Computed values

r²SCAN run on half-Heusler RuTeZr finished: frequency of the lowest Γ-point optical mode (negative values denote imaginary frequencies) = 180.1 cm⁻¹
PET-MAD-S 1.6 (machine-learned potential) run on Sn3S2Se (space group Immm) finished: frequency of the lowest Γ-point optical mode (negative values denote imaginary frequencies) = -108.0 cm⁻¹
r²SCAN run on BeZn4SeTe4 (space group Imm2), -0.75% biaxial strain in the (001) plane finished: frequency of the lowest Γ-point optical mode (negative values denote imaginary frequencies) = 46.90 cm⁻¹, average high-frequency dielectric constant = 7.435, long-wavelength refractive index n_∞ averaged over polarisation directions = 2.727
rVV10 run on Zr3Ti3Te4 (space group Amm2), -1% uniaxial strain along [100] finished: frequency of the lowest Γ-point optical mode (negative values denote imaginary frequencies) = 60.11 cm⁻¹
r²SCAN run on barium triselenide (space group Pc) (remark: doubtful: it relaxed to a cell whose proportions differ from the given one's by over 8%) finished: frequency of the lowest Γ-point optical mode (negative values denote imaginary frequencies) = 36.57 cm⁻¹, average high-frequency dielectric constant = 6.337, long-wavelength refractive index n_∞ averaged over polarisation directions = 2.517
PBEsol run on Cl₃InK (space group R3), -0.5% biaxial strain in the (0001) plane finished: frequency of the lowest Γ-point optical mode (negative values denote imaginary frequencies) = 54.58 cm⁻¹, average high-frequency dielectric constant = 3.556, long-wavelength refractive index n_∞ averaged over polarisation directions = 1.886
rVV10 run on PdSe2 (space group P21/c), +1% biaxial strain in the (001) plane finished: frequency of the lowest Γ-point optical mode (negative values denote imaginary frequencies) = 61.02 cm⁻¹
PET-MAD-S 1.6+D3(BJ) (machine-learned potential) run on As₅Ga₆P (space group P3m1) finished: frequency of the lowest Γ-point optical mode (negative values denote imaginary frequencies) = 39.21 cm⁻¹, κ_l,avg (300 K) = 29.85 W/mK, κ_L perpendicular to c at 300 K = 33.49 W/mK, lattice contribution to the c-axis thermal conductivity at 300 K = 22.57 W/mK, κ_l,avg (300 K, no isotope scattering) = 30.44 W/mK
HSE06 run on ScZrN (space group P-6m2) finished: frequency of the lowest Γ-point optical mode (negative values denote imaginary frequencies) = 51.10 cm⁻¹
PBEsol run on C₂RhY (space group Amm2), -2% uniaxial strain along [010] finished: frequency of the lowest Γ-point optical mode (negative values denote imaginary frequencies) = 152.6 cm⁻¹
r²SCAN run on HgSc2SeTe3 (space group P1) finished: frequency of the lowest Γ-point optical mode (negative values denote imaginary frequencies) = 26.18 cm⁻¹
PBEsol run on Ba4SbTe2Br (space group I4/mmm) finished: frequency of the lowest Γ-point optical mode (negative values denote imaginary frequencies) = 41.25 cm⁻¹
PBEsol run on ordered Rb₀.₅Na₀.₅TaO₃ (space group Fm3̄m) finished: frequency of the lowest Γ-point optical mode (negative values denote imaginary frequencies) = -28.95 cm⁻¹, average high-frequency dielectric constant = 5.545, long-wavelength refractive index n_∞ averaged over polarisation directions = 2.355, birefringence (n_e − n_o) = 0.000
rVV10 run on zirconium disulphide (space group R3̄m), +1% biaxial strain in the (0001) plane finished: frequency of the lowest Γ-point optical mode (negative values denote imaginary frequencies) = 20.13 cm⁻¹
PET-OMAD-S (machine-learned potential) run on wurtzite carborundum, +2.4% shear strain between [11-20] and [1-100] finished: frequency of the lowest Γ-point optical mode (negative values denote imaginary frequencies) = 256.6 cm⁻¹
PET-MAD-S 1.6 (machine-learned potential) run on NbNiPt (space group C2/c), +3% biaxial strain in the (001) plane finished: frequency of the lowest Γ-point optical mode (negative values denote imaginary frequencies) = 78.50 cm⁻¹
r²SCAN run on VPd (space group Pmma), -0.75% uniaxial strain along [100] finished: frequency of the lowest Γ-point optical mode (negative values denote imaginary frequencies) = 55.44 cm⁻¹
rVV10 run on ordered TiS₀.₅Se₁.₅ (space group C2/m) finished: frequency of the lowest Γ-point optical mode (negative values denote imaginary frequencies) = -55.66 cm⁻¹
PBEsol run on AgO₃Se (space group P2₁/m), +3% biaxial strain in the (001) plane finished: frequency of the lowest Γ-point optical mode (negative values denote imaginary frequencies) = -176.2 cm⁻¹
r²SCAN run on MgCu4Zn (space group F-43m) finished: frequency of the lowest Γ-point optical mode (negative values denote imaginary frequencies) = 82.22 cm⁻¹
MACE-MPA-0 (machine-learned potential) run on NiAs-type scandium monotelluride finished: frequency of the lowest Γ-point optical mode (negative values denote imaginary frequencies) = 110.8 cm⁻¹
HSE06 run on δ-tungsten mononitride, +1% biaxial strain in the (10-10) plane finished: frequency of the lowest Γ-point optical mode (negative values denote imaginary frequencies) = 464.2 cm⁻¹
PBEsol run on CGeSn₂ (space group P6₃mc), -1.2% biaxial strain in the (10-10) plane finished: frequency of the lowest Γ-point optical mode (negative values denote imaginary frequencies) = 33.16 cm⁻¹
r2SCAN+rVV10 run on tungsten tetrachloride oxide (space group I4), +0.5% biaxial strain in the (001) plane finished: frequency of the lowest Γ-point optical mode (negative values denote imaginary frequencies) = 82.60 cm⁻¹